Formula	System	Functional	Remark	Result
hydroxylated (-111) surface of monoclinic HfO2 with terminal and bridging OH coverages of 2.3 and 2.3 nm⁻², respectively	reaction RuCp2 → Ru(C5H5)* + C5H5* (RuCp2 = bis(cyclopentadienyl)ruthenium), 1.31 nm² surface unit cell	rev-vdW-DF2//r2SCAN+rVV10	r2SCAN+rVV10 missed its lab check on barriers; the adsorbed and transition states count from slightly different forms of the surface	activation barrier relative to the adsorbed state 2.10 eV
clean TiN(100) surface	trimethylindium adsorbed on a full inhibitor layer of butanethiol (bound by BuSH → C4H9S* + ½ H2; 5.6 per nm²), 1.78 nm² surface unit cell	transition-state theory on r2SCAN+rVV10	not checked against measurements; its electronic state is in doubt; the reference layer relaxed to a lower form; with estimated vibrations	log10 of the rate coefficient for molecular desorption in s⁻¹ at 150 °C 12.7